Formula & Symmetry & Method & Reflectance trough wavelength [nm] & Reflectance R(λ$_{dip}$) [%] \\
\hline
NpAm2O6 & P-3m1 & r2SCAN+U & 650 & 10 \\
LaCu$_6$Ga$_6$ & No. 71 & r²SCAN & 720 & 61 \\
Fe$_{12}$NiGe$_3$ & No. 221 & r²SCAN & 700 & 52 \\
BaCaCuGeSi2 & Fmmm & r²SCAN & 430 & 41 \\
SrCu$_2$P$_4$ & No. 139 & r²SCAN & 550 & 28 \\
ScNi$_4$Cu$_2$ & No. 139 & r²SCAN & 400 & 56 \\
Sr2CuAu3Ga4 & P-4m2 & r²SCAN & 740 & 64 \\
Zr$_5$Ru$_4$Pt & No. 123 & r²SCAN & 460 & 44 \\
Hf$_6$C$_3$ON$_2$ & No. 12 & r²SCAN & 410 & 19 \\
V$_6$WMo$_5$ & No. 71 & r²SCAN & 420 & 54 \\
Sc$_2$RhPt & No. 225 & r²SCAN & 480 & 23 \\
Lu$_5$Pb$_3$ & No. 193 & r²SCAN & 420 & 50 \\